DFT results

HSE06 hybrid DFT gives WC-type molybdenum monocarbide an average volume per atom of 10.1 Å3/atom.
rVV10 gives BrCN in Pmmn, no. 59 (-0.8% biaxial strain in the (010) plane) an average volume per atom of 21.2 Å3/atom.